Simulation summary

DFT (r2SCAN) run on Pt2Sc5 (space group #72) finished: unscreened plasma energy of free electrons = 1.96 eV, least unscreened plasma energy over polarisations = 1.69 eV, lowest plasmon = 12.47 eV, sunlight absorbed by an opaque piece = 51 %, daylight through a 10 nm film = 34 %, width of hyperbolic range = 0.00 eV
DFT (r2SCAN) run on Al16Hf6Os7 (space group #225) finished: unscreened plasma energy of free electrons = 2.14 eV, lowest plasmon = 19.84 eV, plasmonic quality −ε1/ε2 at 633 nm = 0.00, sunlight absorbed by an opaque piece = 41 %, daylight through a 10 nm film = 29 %, mean interband ε2 from 800 to 2500 nm = 51
DFT (r2SCAN) run on Ni6CuZn (space group P-6m2) finished: unscreened plasma energy of free electrons = 5.31 eV, least unscreened plasma energy over polarisations = 5.18 eV, lowest plasmon = 13.25 eV, plasmonic quality −ε1/ε2 at 633 nm = 0.61, sunlight absorbed by an opaque piece = 29 %, daylight through a 10 nm film = 25 %
DFT (r2SCAN) run on PRh5Ti (space group #123) finished: unscreened plasma energy of free electrons = 4.83 eV, least unscreened plasma energy over polarisations = 4.70 eV, lowest plasmon = 23.23 eV, sunlight absorbed by an opaque piece = 39 %, daylight through a 10 nm film = 15 %, width of hyperbolic range = 0.00 eV
r2SCAN+rVV10 run on AlBaCu (space group #129) finished: unscreened plasma energy of free electrons = 3.98 eV, least unscreened plasma energy over polarisations = 2.07 eV, lowest plasmon = 9.52 eV, plasmonic quality −ε1/ε2 at 633 nm = 0.65, sunlight absorbed by an opaque piece = 40 %, daylight through a 10 nm film = 42 %
DFT (r2SCAN) run on ZrMo5 (space group C2/m) finished: unscreened plasma energy of free electrons = 6.59 eV, least unscreened plasma energy over polarisations = 5.82 eV, lowest plasmon = 11.11 eV, plasmonic quality −ε1/ε2 at 633 nm = 0.06, sunlight absorbed by an opaque piece = 33 %, daylight through a 10 nm film = 14 %
DFT (r2SCAN) run on Ir2V2Y (space group #139) finished: unscreened plasma energy of free electrons = 3.38 eV, least unscreened plasma energy over polarisations = 2.47 eV, lowest plasmon = 13.41 eV, sunlight absorbed by an opaque piece = 46 %, daylight through a 10 nm film = 24 %, width of hyperbolic range = 0.00 eV
DFT (r2SCAN) run on Sc2TiCu (space group P4/mmm) finished: unscreened plasma energy of free electrons = 2.92 eV, least unscreened plasma energy over polarisations = 2.35 eV, lowest plasmon = 13.45 eV, plasmonic quality −ε1/ε2 at 633 nm = 0.19, sunlight absorbed by an opaque piece = 42 %, daylight through a 10 nm film = 29 %